Calculated properties

Formula	Symmetry	System	Theory	Remark	Result
Ti₃AlC(001)/amorphous HfO₂/Ti₃AlC(001)	-	added C atom (bonded to 3 Ti at 2.07 to 2.22 Å, 2 Al at 2.11 to 2.17 Å and 1 Hf at 2.30 Å; 0.4 Å outside the electrode's outer plane) at C on O's site (0.4 Å outside the electrode's outer plane) in a stack	PBEsol ΔSCF on r2SCAN geometries	atoms' shifts narrowly missed their lab check; one small model of the interface; includes a wider rearrangement of the stack; atoms move off their sites; the stack's own moments are left out	core-level C 1s binding energy (from the Fermi level, calibrated to one measured line) 282.96 eV; core-level C 1s binding-energy shift (relative to the mean line inside the electrode without the defect) 0.51 eV; initial-state part of the C 1s shift (relative to the mean line inside the electrode without the defect) 0.56 eV; final-state (screening) part of the C 1s shift (relative to the mean line inside the electrode without the defect) -0.05 eV
ferroelectric LiNbO₃	R3c, No. 161	lithium-site palladium (PdLi)	DFT-r2SCAN	-	Bader charge of the Pd atom (defect charge +3) 1.52 e; Bader charge of the Pd atom (defect charge +1) 1.07 e; Bader charge of the Pd atom (defect charge -1) 0.33 e
α-cristobalite SiO₂(101) with trimethylsiloxy and OH coverages of 2.4 and 2.4 nm⁻²	-	one impact of a neutral 25 eV Ar atom, normal incidence, aimed 0.1 Å from the highest Si atom, on a line passing 0.87 Å from H 2.2 Å above the top and 1.28 Å from C 1.2 Å above the top, slab at 0 K, depth measured below the host's highest atom, negative above it	r2SCAN molecular dynamics	the total energy wasn't well conserved; one trajectory, not a mean	kinetic energy of the projectile (at 40.6 fs) 3.82 eV; kinetic energy of the projectile (at 46.2 fs) 0.88 eV; kinetic energy of the projectile (at 96.6 fs) 1.50 eV; kinetic energy of the projectile (at 142.1 fs) 1.50 eV; kinetic energy of the projectile (at 164.7 fs) 1.50 eV; kinetic energy of the projectile (at 210.4 fs) 1.53 eV
ScAl	Pm-3m, No. 221	free-standing (110) nanofilm (thickness 0.95 nm), 4-layer slab	PBEsol on rescaled r2SCAN geometries	-	density of states at the Fermi level 0.626 states/(eV atom)
interstitial H in amorphous In-Si-Zn-O with an In:Si:Zn atomic ratio of 3:1:2	-	O of the OH group coordinated to 2 In + 1 Zn, avg. of 6 sites, εF at CBM, vs. 1/2 H₂	DFT-HSE06	a learned potential made the glass; not checked against measurements	formation energy (charge +1) -0.72 eV
substitutional As on one Si site 5.3 Å below the Si-terminated ZrSi₂(021) surface	-	b > a > c	r2SCAN+rVV10 on rescaled rev-vdW-DF2 geometries	the same calculation in rev-vdW-DF2 missed its lab check on pure metals	substitution energy (As taken from gaseous AsH3 minus 3/2 H2, Si returned to solid Si) -0.88 eV
cubic Y2O3	Ia-3	Cu on Y's site, charge +1, spin 1/2, on the Y site with 6 O at a mean 2.28 Å, about C1 symmetry, nucleus: Y with 6 O at 2.20 to 2.29 Å, 2.27 Å from the atom with the most spin	DD-PBE0 on HSE06 geometries	hardly checked against measurements for such a metal; the isotropic part lacks core polarization	isotropic ⁸⁹Y hyperfine coupling a 8.15 MHz; axial ⁸⁹Y hyperfine coupling b (A∥ = a + 2b) -0.17 MHz
reaction Rh(MeCp)* → Rh(cyclo[C(CH2)CHCHCHCH])* + H* on Rh(211) precovered with 5.6 O per nm²	-	simulation cell of 1.07 nm² in the surface plane	RPBE//rev-vdW-DF2	the search may have missed a lower arrangement of the layer; it binds differently on the clean surface	energy of the transition state less that on the clean surface, both relative to the gas 0.94 eV
clean (110) InP	-	reaction Te(C2H5)2(g) → TeC2H5* + C2H5* (dissociative adsorption; TeC2H5 goes to the In atom and C2H5 to the P atom) at two bonded surface atoms (bare In and bare P), periodic cell with a 1.47 nm² cross section	r2SCAN+rVV10	its k-points omit Γ, so the gap may be too wide	highest occupied level of the slab (before the step, relative to vacuum) -5.61 eV; lowest unoccupied level of the slab (before the step, relative to vacuum) -3.66 eV
interstitial hydrogen near the interface between nitrided SiO₂ and 4H-SiC(11-20)	-	0.2 Å into the 4H-SiC from interface 1, bonded to 1 N at charge +1, bonded to 1 Si at charge -1	TASK	one site in one model; the same calculation in HSE06 missed its lab check	effective correlation energy U (charge 0) -3.22 eV
4H-SiC(11-20) with an adlayer of H	-	reaction Al(CH3)3(g) + H* → Al(CH3)2* + CH4(g) (exchange with a surface group; the two bonds swap partners) at a surface Si atom, periodic cell with a 1.07 nm² cross section	HSE06-D3(BJ)//r2SCAN+rVV10 with a CCSD(T) cluster correction	not checked against measurements	activation barrier (from the adsorbed state) 1.91 eV; transition-state energy (relative to the separated reactants) 1.19 eV; reverse barrier (from the adsorbed products) 1.66 eV; overall barrier (largest rise from any state to a later one, desorption included) 1.91 eV
amorphous LaAlO3	-	one He atom, at one cell's bottleneck, in a ring of 2 Al, 2 La and 4 O atoms, centred 1.83 Å from the nearest atom of the undisturbed glass, closest contact He to O 2.09 Å	r2SCAN on r2SCAN+rVV10 geometries	not checked against measurements; a learned potential made the glass; the top is approximate, as no saddle converged	barrier to permeation (highest point of the easiest path through the glass, relative to the free gas) 1.46 eV; barrier to diffusion (highest point of the easiest path through the glass, relative to the lowest site) 1.23 eV
α-Al₂O₃	-	aluminum-site iridium (IrAl), charge -3, spin 1/2, about C1 symmetry, nucleus: O with 4 Al at 1.84 to 2.02 Å, 2.76 Å from the atom with the most spin	r2SCAN on HSE06 geometries	this charge is never the stable one	quadrupole coupling eQVzz/h of ¹⁷O 2.19 MHz; net spin on the atom (in its Voronoi cell) 0.082 electrons
bare rutile SnO₂(110)	-	ordered monolayer of the phosphonic acid C11H25O3P (R-PO(OH)2 → RPO3H* + H*, R = undecyl, H* on a surface anion)	optB88-vdW on rev-vdW-DF2 geometries	not checked against measurements; sensitive to the slab's thickness; a small difference, which magnifies errors; at one density or more, not every molecule is bonded to the surface; at one density or more, a proton has passed between the heads, so the equation gives their average form	reaction energy per added molecule (on going from 3.11 to 4.66 per nm², negative if favourable) -2.5 eV
interstitial O in amorphous InGaZnO4 of low density (5.53 g/cm³)	-	at a site where it rests at charge 0 as a peroxide ion, with O bonded to Ga at 1.86 Å, and O bonded to Zn at 2.12 Å, Zn at 2.14 Å, In at 2.22 Å, Fermi level at the conduction band minimum, against ½O2	DFT-HSE06	a learned potential made the glass; not checked against measurements, and a related check on crystals missed; a single hole may be bound too weakly; one site in one model	formation energy (charge -1) -0.04 eV
Ta_5 on single-layer WS₂	-	most stable configuration found, no reaction with the surface	r2SCAN+rVV10	this method missed its lab check; the intact adatom is only metastable	binding energy per atom against isolated adatoms (positive if bound) 2.91 eV
(Ge2O)≡As in place of (Ge2O)≡Ge• near the GeO₂/Ge(001) interface	-	d_int = 0.8 Å (in Ge, from interface #1)	HISS	one site in one model; not checked against measurements	passivation reaction energy (negative if exothermic) exchanging atoms with grey As and Ge (Fermi level at mid-gap of Ge) -0.53 eV
HCOOH* → HCOO* + H* on Mo(321) precovered with 2.7 CH₂CHCH₂/nm²	-	simulation cell of 1.11 nm² in the surface plane	rev-vdW-DF2	this method missed its lab check on clean surfaces' barriers	activation barrier from the adsorbed reactant 0.25 eV; reverse activation barrier from the separately adsorbed products 1.56 eV; energy of the transition state less that on the clean surface, both relative to the gas -0.22 eV
reaction Ni(CH2CHCH2)(Cp)* → Ni(cyclo[CCHCHCHCH])(CH2CHCH2)* + H* on Ni-terminated δ-Ni2Si(100) (axes b < a < c) precovered with 3.8 Cl per nm²	-	simulation cell of 1.05 nm² in the surface plane	harmonic transition-state theory on RPBE//rev-vdW-DF2	the layer rearranges into a higher form than its reference, and a lower one may exist; may be too fast, as any rise to the separated fragments isn't counted; the reactant is unbound in this method, so this means little	log10 of the forward rate constant in s⁻¹ (200 °C) -0.5; log10 of the forward rate constant in s⁻¹ (300 °C) 2.0; log10 of the forward rate constant in s⁻¹ (400 °C) 3.7
amorphous In-Ga-Zn-O (In:Ga:Zn = 10:1:1)	-	O atom (neighbours In at 2.12 Å (which has 5 O), Ga at 2.12 Å (5 O), In at 2.24 Å (5 O), In at 2.29 Å (6 O); 2.77 Å from the defect) at interstitial H (charge -1; as H on metal; nearest metals In at 1.8 Å, In at 2.6 Å, In at 2.9 Å, In at 3.0 Å and In at 3.1 Å)	DFT-r2SCAN	such values missed their lab check; a learned potential made the glass; the structure isn't a minimum in HSE06; usually not the lowest form at this charge	quadrupole coupling C_Q of ¹⁷O 1.24 MHz; field-gradient asymmetry η 0.36
the gas-phase protolysis RuOF4 + (CH3)2NNH2 → RuO(CH3N(CH3)NH)F3 + HF	-	-	transition-state theory with Eckart tunneling on PBE0-D3(BJ)//ωB97X-D3(BJ)	the same calculation in ωB97M-V missed its lab check on rates; in ωB97M-V at 300 °C it's limited by collisions, so only an upper bound; overstated, as the saddle lies below the reactants	log10 of the rate constant in cm³ molecule⁻¹ s⁻¹ (100 °C, high-pressure limit) -9.5; log10 of the rate constant in cm³ molecule⁻¹ s⁻¹ (200 °C, high-pressure limit) -9.4; log10 of the rate constant in cm³ molecule⁻¹ s⁻¹ (300 °C, high-pressure limit) -9.4; log10 of the rate constant in cm³ molecule⁻¹ s⁻¹ (400 °C, high-pressure limit) -9.4
bare C54-TiSi2(001)	-	surface Ti atom (bonded to 8 Si, and to S of the adsorbate; 0.1 Å below the adsorbate-free surface's top heavy atom) beside reacted SF4 (split into S (on Si and Ti), 3 × F (on Ti) and F (on Si and Ti)), coverage 0.64 per nm²	PBEsol ΔSCF on r2SCAN+rVV10 geometries	its lab check passed, but had no case like this; the thin slab distorts; the surface is metastable, as it has a lower form; other products may be lower	core-level Ti 2p3/2 binding-energy shift (relative to the substrate's own line) 0.41 eV
a-Ga₂O₃	-	O atom (bonded to 3 Ga; 2.29 Å from the defect) at an O vacancy (charge +2; the missing O was bonded to 3 Ga; nearest metals Ga at 2.4 Å, Ga at 2.5 Å, Ga at 2.7 Å, Ga at 3.1 Å and Ga at 3.7 Å)	HSE06 on r2SCAN geometries	such values missed their lab check; a learned potential made the glass; includes a lasting rearrangement of the glass	quadrupole coupling C_Q of ¹⁷O 5.67 MHz
HfSiO₄	I4₁/amd, No. 141	phosphorus–aluminum complex (PSi–AlSi), charge +1, spin 1/2, about Cs symmetry, nucleus: Si with 4 O at 1.63 Å, 3.31 Å from the atom with the most spin	DFT-HSE06	the isotropic part lacks core polarization	principal ²⁹Si hyperfine value (smallest in size) 0.88 MHz; principal ²⁹Si hyperfine value (middle in size) 1.75 MHz; principal ²⁹Si hyperfine value (largest in size) 1.96 MHz